We ran ωB97M-V//r2SCAN+rVV10 on the reaction O-SbI2* + H2O → O-SbI(OH)* + HI (co-reactant's ligand exchange; following O-H* + SbI3 → O-SbI2* + HI; the grafted Sb is bonded to one O of the surface) on α-cristobalite SiO2(101) with 4.9 single silanols per nm² (1.63 nm² cell) (remark: r2SCAN+rVV10 missed its lab check on barriers; a lower path may exist) and found that its activation barrier (from the adsorbed state) is 1.27 eV, its transition-state energy (relative to the separated reactants) is 0.60 eV, its reverse barrier (from the adsorbed products) is 0.24 eV and its overall barrier (largest rise from any state to a later one, desorption included) is 1.29 eV. We ran DFT-HSE06 on the aluminum-tantalum pair (Al_Hf–Ta_Hf) in baddeleyite-type HfO₂ (lowest-energy configuration for each charge state) (remark: the supercell may bias an open shell's anisotropy; not checked against measurements) and found that its slope of the formation energy with tensile biaxial strain in the (001) plane (charge -1, Fermi level at the valence band top) is 206 meV/% and its slope of the formation energy with tensile strain under uniaxial stress along [100] (charge -1, Fermi level at the valence band top) is 5 meV/%. When the silicon-silicon pair (Si_Al–Si_Al) in theta-Al₂O₃ (C2/m, #12) (charge -1, spin 1/2, on the Al site with 4 O at a mean 1.77 Å and the Al site with 6 O at a mean 1.93 Å, about Cs symmetry, nucleus: Al with 6 O at 1.82 to 2.05 Å, 4.78 Å from the atom with the most spin) is calculated with DFT-HSE06 (remark: this charge is never the stable one; the isotropic part lacks core polarization), the principal ²⁷Al hyperfine value (smallest in size) is 33.3 MHz, the principal ²⁷Al hyperfine value (middle in size) is 33.4 MHz and the principal ²⁷Al hyperfine value (largest in size) is 38.7 MHz.